Computed values

In₃La₃Se₂S₄ (space group P1, triclinic)
functional: GW (G₀W₀@r2SCAN)
computed band gap: 1.80 eV

D022 NbPd3 (space group I4/mmm), +1.2% biaxial strain in the (001) plane
functional: PBEsol
reflectance at 589 nm: 54.99 %
refractive index at 589 nm: 5.137
extinction coefficient at 589 nm: 2.826
refractive index at 193 nm: 0.921
extinction coefficient at 193 nm: 2.290

PbZnSn2SeS3 (space group Cm)
functional: PBEsol
mean distance from the Zn site to its 6 nearest neighbours: 2.740 Å

In2B3As3Sb2 (space group Imm2)
functional: PET-OMat-S (machine-learned potential)
remark: without LO-TO splitting
highest zone-center phonon frequency: 596 cm⁻¹

TaSrH₇ (space group P2₁/m, monoclinic)
functional: LDA
computed smallest direct gap: 1.384 eV

Cu₂Ir₂Ru₃ (space group R3̄m, rhombohedral)
functional: LDA
density of states within about 0.2 eV of the Fermi level: 0.868 states/eV per atom

thiourea (CH₄N₂S) (space group P4/nmm, tetragonal)
functional: r2SCAN+D3(BJ)
elastic constant C33: 57.27 GPa
elastic constant C44: 5.94 GPa
Poisson's ratio (Hill average): 0.334

HfTiNi2Si2 (space group R3m), -1% biaxial strain in the (0001) plane
functional: HSE06
volume: 14.7 Å³ per atom